Simulation summary

Within DFT-r2SCAN, Rh2FeMg [No. 123] is found to have a Mg magnetic moment of -0.05 μ_B, a Fe magnetic moment of 3.44 μ_B and a Rh magnetic moment of 0.63 μ_B.
Within r²SCAN+U, Mn4Cs3P12O36 [No. 8] is found to have a mean net atomic charge of Cs from Bader analysis of 0.93 e, a mean net atomic charge of Mn from Bader analysis of 1.74 e, a mean net atomic charge of P from Bader analysis of 3.87 e and a mean net atomic charge of O from Bader analysis of -1.56 e.
Within DFT-HSE06, ThSe3 [No. 11] is found to have a calculated direct gap Eg^dir of 2.11 eV, a calculated fundamental gap including spin–orbit effects of 2.05 eV and a calculated Eg^dir (with SOC) of 2.05 eV.
Within r²SCAN+rVV10, ZrScTe4 [No. 10] is found to have a Zr NQCC (absolute value) of 12.0 MHz and a highest Zr NQR frequency of 3.45 MHz.
Within DFT-r2SCAN, Fe6NiIr [Cmmm] is found to have a DOS at EF with SOC of 0.53 per eV per atom and a cohesion energy calculated with SO coupling of 4.92 eV atom⁻¹.
Within r²SCAN+rVV10, SnK6Br8 [No. 148] is found to have an electron band mass of 2.20 m₀.
PtSr2Si2 [No. 12] was studied in DFT-r2SCAN, where its bulk modulus K equals 57 GPa.
Within DFT-r2SCAN, SnAuMgSc [No. 47] is found to have an interband contribution to ε2 at 0.5 eV of 40, an interband contribution to ε2 at 0.75 eV of 27, an interband contribution to ε2 at 1 eV of 21, an interband contribution to ε2 at 1.25 eV of 17, an interband contribution to ε2 at 1.5 eV of 19 and an interband contribution to ε2 at 2 eV of 21.
Fe7Zr4Si6 [No. 229] was studied in DFT-r2SCAN, where its Fe–Si nearest-neighbor distance equals 2.40 Å and its Zr–Fe nearest-neighbor distance equals 2.77 Å.
Within DFT-r2SCAN, CaAgTlF6 [No. 102] is found to have a mean net atomic charge of Tl from Bader analysis of 1.94 e, a mean net atomic charge of Ag from Bader analysis of 0.82 e, a mean net atomic charge of Ca from Bader analysis of 1.70 e and a mean net atomic charge of F from Bader analysis of -0.74 e.
Within DFT-r2SCAN, Al3Zn2Mg2 [No. 12] is found to have an average volume per atom of 17.7 Å3/atom.
Within DFT-r2SCAN, YScO4 [No. 8] is found to have an effective electron mass at 2° to the a direction of 1.0 m₀, a conduction-band effective mass along b of 3.0 m₀ and an effective electron mass at 2° to the ab-plane normal of 13 m₀.